DFT results

## CaPdSi (space group P4/nmm, #129)
r²SCAN results
density of states within about 0.2 eV of the Fermi level: 0.568 states/eV per atom
Drude plasma energy (mean over directions): 4.625 eV
Drude plasma energy (in the basal plane): 5.278 eV
Drude plasma energy (along c): 2.908 eV
resistivity times mean free path, ρλ (mean over directions): 12.55 10⁻¹⁶ Ω m²
resistivity times mean free path, ρλ (in the basal plane): 9.659 10⁻¹⁶ Ω m²

## Na₂PbGeTe₃Se (space group Cm, #8)
GGA-PBEsol results
mean electron mass: 0.34 electron masses